DFT results

SrBi₁₂Sc₁₀ZrO₃₆ (#1) by r²SCANh -> magnetic moment 0.00 μB/atom
Mg2TiO4 (P2/c) by r²SCAN -> magnetic moment 0.00 μB/atom
Zn₁₉Ge(CN₂)₂₀ (#1) by r²SCAN -> magnetic moment 0.00 μB/atom
KNaBa₅Sc₄Sn₄ (#107) by r²SCAN+rVV10 (remark: the magnetic order is undecided) -> magnetic moment 0.22 μB/atom
Mo₅Os₄Ir₁₅ (#12) by r²SCAN -> magnetic moment 0.00 μB/atom
AgAsS₂ (#2) by PBEsol -> magnetic moment 0.00 μB/atom
Ti₃TaO₃N (#99) by r²SCAN -> magnetic moment 0.00 μB/atom
vanadium dioxyfluoride (VO₂F) (#152) by HSE06 -> magnetic moment 0.00 μB/atom
Mg₃ScN₃ (#148) by r²SCAN -> magnetic moment 0.00 μB/atom
Ca₄Y₂WO₈F₄ (#2) by r²SCAN+rVV10 -> magnetic moment 0.00 μB/atom
Pa₄N₆Te (#139) by r²SCAN -> magnetic moment 0.00 μB/atom
SrCaBN₂I (#160) by r²SCAN -> magnetic moment 0.00 μB/atom
VMn₃Co₄ (#229) by r²SCAN -> magnetic moment 1.74 μB/atom
GeSiSe₃ (#12) by r²SCAN+D4 -> magnetic moment 0.00 μB/atom
Rb2Ba10Si4O19 (P4/m) by r²SCAN -> magnetic moment 0.00 μB/atom
PtSb₃₂O₄₇ (#1) by r²SCANh -> magnetic moment 0.00 μB/atom